Q: What does r²SCAN give for ReSi in P213 (remark: metallic, and in good metals electrons carry most of the heat)?
A: The electronic thermal conductivity by Wiedemann Franz at 300 K is 9.6 W/(m K), the bulk over shear modulus is 2.68, the longitudinal sound speed is 5.51 km/s, the transverse sound speed is 2.75 km/s, the mean sound speed is 3.09 km/s, the Debye temperature is 385 K and the minimum lattice thermal conductivity is 1.1 W/(m K).
In the lab, it shows a Debye temperature of 420 K (FeSi type, calorimetric, extrapolated to 0 K).

Q: What does r²SCAN+rVV10 give for the 121Sb Mössbauer spectrum of Sc$_5$MgSb$_6$ in C2/m?
A: The mean isomer shift against InSb is 1.08 mm/s.

Task: estimate the r²SCAN+rVV10 result for C$_9$H$_9$N$_3$O$_6$ in P$\bar{1}$.
Answer: mean Bader basin volume (C) 7.9 Å³, mean Bader basin volume (H) 5.8 Å³, mean Bader basin volume (O) 15.5 Å³ and mean Bader basin volume (N) 11.5 Å³

Task: estimate the r²SCAN result for SrCu2Sb2 in C2/m.
Answer: permittivity at 633 nm (ε1) 8.6 and permittivity at 633 nm (ε2) 20

Q: What does r²SCAN+U give for Na$_2$CaNiF$_6$ in P2$_1$/c?
A: The hole mass (along b) is 26 m_e and the hole mass (at 6° from c) is 34 m_e.

Q: What does r²SCAN give for Ag$_3$Ga$_5$ in Imm2?
A: The permittivity at 633 nm (ε1) is -32 and the permittivity at 633 nm (ε2) is 23.

Q: What does r²SCAN give for Mg2Pd2Al in Immm?
A: The reflectance (450 nm) is 55 %, the reflectance (550 nm) is 58 %, the reflectance (633 nm) is 61 % and the reflectance (650 nm) is 63 %.

Q: What does r²SCAN give for SrAu6Zn in P4/mmm?
A: The unscreened plasma energy of free electrons is 5.28 eV, the least unscreened plasma energy over polarisations is 5.16 eV, the plasmonic quality −ε1/ε2 at 633 nm is 1.2, the sunlight absorbed by an opaque piece is 30 %, the daylight through a 10 nm film is 41 % and the width of hyperbolic range is 0.00 eV.

Q: What does r²SCAN+rVV10 give for Tl$_3$CeSb$_2$S$_6$ in C2/m?
A: The net magnetic moment is 0.08 μB/atom.

Q: What does r²SCAN give for NaPtIO$_6$ in P$\bar{3}$1c?
A: The quadrupole coupling size (I) is 141 MHz, the highest NQR line (I) is 42.4 MHz, the field gradient Vzz (O) is -15.3 ×10²¹ V/m², the field gradient's asymmetry (O) is 0.70, the quadrupole coupling size (O) is 9.47 MHz and the highest NQR line (O) is 2.63 MHz.

Task: estimate the r²SCAN+rVV10 result for KPbTaSe$_4$ in P2$_1$/m.
Answer: field gradient Vzz (K) -0.41 ×10²¹ V/m², field gradient's asymmetry (K) 0.26, quadrupole coupling size (K) 0.600 MHz, highest NQR line (K) 0.303 MHz, field gradient Vzz (Pb) 22.3 ×10²¹ V/m² and field gradient's asymmetry (Pb) 0.28

Task: estimate the r²SCAN+rVV10 result for La$_2$GdSb$_3$ in P$\bar{3}$m1.
Answer: volume 33.3 Å³/atom